Computed values

pristine W(110), Mo(CO)6 adsorbed on a full inhibitor layer of hexanethiol (bound by HexSH → C6H13S* + ½ H2; 6.1 per nm²), surface cell area 1.48 nm² by optB88-vdW//r2SCAN+rVV10 (remark: not checked against measurements) -> E_ads of the molecule (negative = bound) -0.34 eV
CNH* → CN* + H* on Ru(0001) by r2SCAN+rVV10//rev-vdW-DF2 (remark: not checked against measurements) -> energy of reaction with all species adsorbed separately -0.31 eV
In₀.₅Ga₀.₅P(110) clean surface, reaction PH3(g) → PH2* + H* (dissociative adsorption; PH2 goes to the Ga atom and H to the P atom) at two bonded surface atoms (bare Ga and bare P), 1.36 nm² supercell by transition-state theory on RPBE//r2SCAN+rVV10 (remark: r2SCAN+rVV10 missed its lab check on barriers; one random arrangement of the alloy) -> lg(r/s⁻¹) per free surface site, gas → TS, 1 Torr, 400 °C -4.6, lg(r/s⁻¹) per free surface site, gas → TS, 1 Torr, 550 °C -3.2, lg(r/s⁻¹) per free surface site, gas → TS, 1 Torr, 700 °C -2.2
amorphous HfO₂ with 6.7 OH per 100 Å² of surface, reaction Hf(NEtMe)4 → HfC12H32N4(H)* (in which the surface's O-H bond parts, with what it took from the surface in brackets; Hf(NEtMe)4 = tetrakis(ethylmethylamido)hafnium) at a full inhibitor layer of butylphosphonic acid (bound by BuPO3H2 + OH* → PC4H10O3* + H2O; 3.3 per nm²), less one molecule per cell,, surface cell area 1.19 nm², p = 10 Pa by transition-state theory on HSE06-D3(BJ)//r2SCAN+rVV10 (remark: not checked against measurements; from a constrained structure, not a true saddle; one patch of a glass that a learned potential made; with estimated vibrations) -> Arrhenius activation energy for reaction from the adsorbed state (250 °C) 0.12 eV, log10(k/s⁻¹) from the adsorbed state at 250 °C 8.2, log10 of the reverse rate constant in s⁻¹ at 250 °C 7.6, log10(r_fwd / s⁻¹) per site at 250 °C, reverse reaction neglected 4.0
gas-phase reaction CH3CH2NHCH3 → CH3NH2 + C2H4 by RPBE//PBE0-D3(BJ) (remark: not checked against measurements) -> 298 K enthalpy of reaction 55.5 kJ mol⁻¹
SiO₂ (amorphous, surface OH: 4.1 nm⁻²), band of the O-H stretch of hydrogen-bonded OH bonded to Si (the higher in wavenumber of 2 such; one mode per cell) at the reacting site after the step O-H* + O-Hf(C5H5)(NMe2)2* → (O)2Hf(C5H5)(NMe2)* + HNMe2 (earlier: HfCp(NMe2)3 binds at O-H and loses NMe2 as HNMe2), 1.5 nm² surface cell by rev-vdW-DF2 (remark: one small patch, and a learned potential made the glass; the product may have lower forms) -> mean bond distance of the stretching bonds 0.996 Å
unsupported ultrathin film of alpha-phase Al₂O₃ (corundum, R3̄c) consisting of 8 cation layers parallel to (0001), O exchanged for NH on both surfaces at 1 per 20 Å² each, indexed to lattice parameters 4.8, 4.8 and 13.0 Å by r2SCAN+rVV10 (remark: not checked against measurements) -> deviation of the cation interplanar spacing d_1,2 from its bulk value (planes indexed from the surface, averaged over the two film surfaces) -20.5 %, deviation of the cation interplanar spacing d_2,3 from its bulk value (planes indexed from the surface, averaged over the two film surfaces) 2.6 %, deviation of the cation interplanar spacing d_3,4 from its bulk value (planes indexed from the surface, averaged over the two film surfaces) 0.9 %, deviation of the cation interplanar spacing d_4,5 from its bulk value (planes indexed from the surface, averaged over the two film surfaces) -0.4 %
Pt₃Bi₂Se₂ (No. 199), crystal structure from r2SCAN by HSE06 -> Sharvin conductance per unit area through the (001) plane 0.233 ×10¹⁵ S/m², Sharvin conductance per unit area through the (110) plane 0.228 ×10¹⁵ S/m², Sharvin conductance per unit area through the (111) plane 0.230 ×10¹⁵ S/m²
gaseous TaF2Cl3, name: trichlorodifluorotantalum by binary-encounter-Bethe (BEB) theory on Hartree-Fock orbitals with an ωB97M-V threshold (remark: not checked against measurements; Hartree-Fock's electronic state may differ from DFT's) -> electron-impact ionization rate constant (Maxwellian EEDF, T_e = 2 eV) 9e-17 m³/s, electron-impact ionization rate constant (Maxwellian EEDF, T_e = 3 eV) 1.2e-15 m³/s, electron-impact ionization rate constant (Maxwellian EEDF, T_e = 5 eV) 1.1e-14 m³/s, electron-impact ionization rate constant (Maxwellian EEDF, T_e = 10 eV) 7.4e-14 m³/s
Si, As–C complex (As_Si–Cᵢ), charge 0, spin 1/2, about Cs symmetry, nucleus: Si with 4 Si at 2.35 to 2.36 Å, 5.38 Å from the atom with the most spin, mean of 2 alike by DD-PBE0 on HSE06 geometries (remark: sensitive to the k-mesh) -> local spin population from Voronoi analysis 0.011 electrons
Cu₂O(100) with bridging OH at an areal density of 5.6/nm², standing in for copper's native oxide, reaction C4H9S* + H2 → BuSH + H* at a full inhibitor layer of butanethiol (bound by BuSH + OH* → C4H9S* + H2O; 5.6 per nm²), surface cell area 1.43 nm² by rev-vdW-DF2//r2SCAN+rVV10 (remark: r2SCAN+rVV10 missed its lab check on layers' densities and losses; a higher saddle may lie on the way) -> apparent activation energy relative to the separated reactants 1.73 eV, maximum activation energy from any minimum along the reaction path 1.23 eV
hydrogen interstitial (H_i) in amorphous In-Ga oxide with In:Ga = 1:5, 180-atom supercell, sample 2, E_F at the CBM, referenced to ½H₂ by HSE06 (relaxed in HSE06) (remark: a learned potential made the glass; not checked against measurements; includes a lasting rearrangement of the glass) -> formation energy of a hydroxyl with two nearby trapped electrons at the most stable site in charge state -1 -0.28 eV
amorphous InGaZnO4 of low density (5.24 g/cm³), In atom (bonded to 5 O; 3.52 Å from the defect) at an O vacancy (charge +2; the missing O was bonded to 1 Ga and 3 Zn; nearest metals Zn at 1.8 Å, Ga at 2.0 Å, Zn at 2.8 Å, Zn at 2.8 Å and In at 3.5 Å) by LAK on r2SCAN geometries (remark: such values missed their lab check, which had only other elements; a learned potential made the glass; includes a lasting rearrangement of the glass) -> QCC C_Q for In-115 235 MHz
Sn on Ga's site with added F near the interface of amorphous Al2O3 on amorphous InGaZnO4, 6.9 Å into the amorphous InGaZnO4 from interface 1 by HSE06 (remark: one site in one model; includes a wider rearrangement of the stack; not checked against measurements) -> energy released on binding a free F atom, with the Fermi level at the valence-band maximum of amorphous InGaZnO₄ 1.10 eV, fluorine binding energy (positive when bound, relative to the free atom) for a midgap Fermi level in amorphous InGaZnO₄ 2.41 eV, binding energy E_b referenced to an isolated F atom, positive for a bound state, for the Fermi level at the conduction band minimum of amorphous InGaZnO₄ 3.72 eV
(La, Al) co-substituted perovskite SrTiO₃ (1 La on Sr sites and 1 Al on Ti sites per 4 formula units), minimum-energy configuration among those sampled, fully optimized, P2 symmetry, a ≤ b ≤ c in pseudocubic notation by PBEsol on r2SCAN+rVV10 geometries (remark: this method missed its lab check) -> electronic dielectric constant along a 5.78, clamped-ion permittivity along the b axis 5.66, high-frequency dielectric constant along c 5.73
non-crystalline In-Zn oxide of metal composition In:Zn = 1:3, O atom (neighbours Zn at 1.88 Å (which has 3 O), In at 2.13 Å (5 O), In at 2.26 Å (6 O), In at 2.41 Å (5 O); 2.52 Å from the defect) at an O vacancy (charge +1; the missing O was bonded to 2 In and 2 Zn; nearest metals Zn at 1.8 Å, In at 2.1 Å, Zn at 2.2 Å, In at 2.9 Å and Zn at 3.0 Å) by HSE06 on r2SCAN geometries (remark: a learned potential made the glass; it may ionize in a larger cell; this form is never the stable one in HSE06) -> spin-up minus spin-down s-electron count in the atomic PAW sphere 0.006 electrons, p component of the local spin magnetization in the PAW sphere 0.046 electrons
interstitial Cl in a stack of amorphous HfO₂ between TiN(001) electrodes with 5.2 extra O per nm², 2.3 angstrom from the electrode's outer atomic plane at interface no. 1, 8.6×10¹³ per square centimetre by HSE06 (remark: one site in one model; the defect moves or rebonds away from this site; includes a wider rearrangement of the stack; only its sign was checked against measurements) -> electron barrier shift (positive for an increase in effective work function) -0.22 eV
Ce-alloyed polar Pca2₁ HfO₂ with Ce on 6.25% of cation sites, film orientation (111), biaxial strain +1%, alloy model: one Hf₃₀Ce₂O₆₄ SQS, domain state: single, tensor axes: 1 = long axis, 3 = P direction from the fluorite reference by r2SCAN+rVV10 (remark: not checked against measurements) -> piezoelectric tensor component e33 -1.39 C/m², piezoelectric tensor component e31 -1.87 C/m², piezoelectric tensor component e32 -1.49 C/m², piezoelectric tensor component e15 -0.27 C/m², piezoelectric tensor component e24 0.63 C/m²
incorporated water (one molecule, as H2O or two hydroxyls) in amorphous In-Ga-Zn-O with [In]:[Ga]:[Zn] = 3:1:2, at a site beside a void where it rests at charge 0 as two hydroxyls, with O bonded to Ga at 1.86 Å, Zn at 2.02 Å, and O bonded to In at 2.11 Å, In at 2.33 Å by HISS (remark: a learned potential made the glass; not checked against measurements, and a related check on crystals missed; one site in one model) -> reaction energy for dissociation of the molecule into two hydroxyls -0.94 eV
the asymmetric 90° grain boundary (1 0 0)/(0 1 0) in MnP-type NiSi by PBEsol + Landauer transport (remark: the same calculation in r2SCAN missed its lab check on pure metals' clean boundaries) -> area-specific resistance 1.86 fΩ m², average reflection probability R for electrons incident from the (1 0 0) grain 55.2 %, average reflection probability R for electrons incident from the (0 1 0) grain 50.4 %, areal Landauer conductance 0.2833 ×10¹⁵ S/m²
amorphous oxide with a metal composition of In:Ga:Zn = 1:1:4, O atom (of a hydroxyl; neighbours Zn at 2.07 Å (which has 4 O), In at 2.22 Å (5 O); H at 0.998 Å; 1.0 Å from the defect) at interstitial H (charge +1; as a hydroxyl; nearest metals Zn at 2.5 Å, In at 2.6 Å, Ga at 2.7 Å, In at 2.8 Å and Zn at 2.9 Å), 1 eV broadening, energies calibrated against the measured ZnO peak by LAK with a full core hole on r2SCAN geometries (remark: such values missed their lab check; a learned potential made the glass) -> O K-edge XANES onset energy at σ = 0.25 Mb 532.48 eV, O K-edge XAS centroid (528–548 eV) 539.38 eV, O K-edge XAS peak position (1st of 4 peaks) 535.0 eV, energy of the 2nd of 4 maxima in the oxygen K-edge X-ray absorption spectrum 537.0 eV, O K-edge absorption peak energy (3rd of 4 peaks) 539.4 eV, O K-edge XAS peak position (4th of 4 peaks) 545.5 eV
SrAg (Pnma), r2SCAN structure, axes b < c < a by PBEsol + Boltzmann transport with a constant mean free path (remark: the same calculation in r2SCAN missed its lab check) -> normal Hall coefficient at 295 K (low field along a, negative for n-type conduction) 3.83 ×10⁻¹⁰ m³/C, low-field Hall coefficient R_0 for H ∥ b at T = 295 K -2.33 ×10⁻¹⁰ m³/C, low-field ordinary R_H (295 K, H ∥ c) 0.688 ×10⁻¹⁰ m³/C, ordinary ⟨R_H⟩ (295 K, B → 0, orientation average) 0.730 ×10⁻¹⁰ m³/C
gas-phase reaction WOCl → WCl + O by r2SCAN-D4//PBE0-D3(BJ) (remark: not checked against measurements) -> 298 K enthalpy of reaction 732.5 kJ mol⁻¹
otherwise clean Ge(001)-2×1 at ε∥ = −3.0%, reaction H* + H* → H2(g) (recombinative desorption) at neighbouring atoms of two dimers in one row (Ge-H and Ge-H), 2.41 nm² supercell by rev-vdW-DF2//r2SCAN+rVV10 (remark: not checked against measurements; a state with two lone dangling bonds may have a lower, spin-polarized form; includes a rearrangement after desorption) -> desorption energy of the gas-phase product -0.16 eV
Al(CH₃CH(CH₂)CH₃)2(acac)* → Al(CH₃CH(CH₂)CH₃)2* + acac* on the Al/Co-terminated CoAl(110) surface, acac: acetylacetonate by rev-vdW-DF2 (remark: this method puts whole depositions too far uphill) -> energy of reaction with all species adsorbed separately 0.15 eV
single Sc adatom on freestanding single-layer h-BN with an N-centred tetravacancy (central N and its three neighbours removed), where the adatom comes to rest by r2SCAN+rVV10 -> q_Bader(Sc) 2.02 e, Hirshfeld moment on Sc 0.01 μB, total magnetisation 3 μB, d_min(Sc–N) 2.04 Å, d_min(Sc–B) 2.66 Å
NH₃ adsorbed on Cl-precovered Mo(110) with 5.3 Cl atoms per nm², supercell area of 1.12 nm² by RPBE//rev-vdW-DF2 (remark: the same calculation in rev-vdW-DF2 missed its lab check on clean surfaces) -> adsorption energy ΔE_ads (exothermic negative) -0.33 eV, coverage-induced change in adsorption energy from the clean surface (positive if weaker) 0.34 eV
amorphous TiO2 with 4.1 OH per nm², bis(ethylcyclopentadienyl)ruthenium adsorbed on a full inhibitor layer of ethanol (bound by EtOH + OH* → C2H5O* + H2O; 4.1 per nm²), 1.46 nm² cell by transition-state theory on rev-vdW-DF2//r2SCAN+rVV10 (remark: not checked against measurements; one patch of a glass that a learned potential made; with estimated vibrations) -> activation energy of non-dissociative desorption at 250 °C (Arrhenius) 0.55 eV, log10 of the molecular desorption rate constant in s⁻¹ at 150 °C 11.6, log10 of the molecular desorption rate constant in s⁻¹ at 250 °C 12.9
a free-standing (101) film of 8 cation layers cut from polar orthorhombic (Pca21) ZrO2, polar axis c, at +3% biaxial strain, bare by r2SCAN+rVV10 (remark: not checked against measurements; it may have no barrier to the lower form; only metastable; the k-mesh can miss a band edge) -> ionization potential (IP) on the positive-polarization side 5.43 eV, ionization energy (IE) at the face with negative polarization charge 6.32 eV, depth of the conduction band minimum below the vacuum level of the positive polar face 1.90 eV, electron affinity (negative polarization face) 2.79 eV, calculated band gap E_g (counting any surface states) 3.53 eV
the aqueous equilibrium [RuO(OH)4] + H2O2 ⇌ [RuO(O2)(OH)2(H2O)] + H2O, ligand, in any protonation state: peroxide by ωB97M-V/C-PCM//B3LYP-D4 with no outer waters (remark: not checked against measurements, and ωB97M-V/SMD's mean absolute error on binding constants is 8.1 log units; a ligand is largely a radical, so the oxidation state is only formal) -> decadic logarithm of K_eq at 25 °C 3.2
gas-phase dissociative electron attachment e⁻ + AsH(NHMe)2 → As(NHMe)2⁻ + H by CCSD(T)//ωB97X-D3(BJ) (remark: not checked against measurements) -> thermochemical threshold E_th(0 K) 2.10 eV
AlN (No. 186), primary N recoil, 192-atom wurtzite supercell at 0 K, primary knock-on atom bound to 4 Al, impulse approx. 3° from [112̄0] and 38° from aiming at a bonded neighbour, launch line offset 0.2 Å from the N atom 3.1 Å ahead by r2SCAN molecular dynamics -> greatest distance of the primary recoil atom from its original site for an initial kinetic energy of 11.9 eV 1.51 Å, greatest distance of the primary recoil atom from its original site for an initial kinetic energy of 14.3 eV 1.73 Å, greatest distance of the primary recoil atom from its original site for an initial kinetic energy of 17.2 eV 2.29 Å, greatest distance of the primary recoil atom from its original site for an initial kinetic energy of 18.8 eV 2.85 Å, greatest distance of the primary recoil atom from its original site for an initial kinetic energy of 20.6 eV 3.73 Å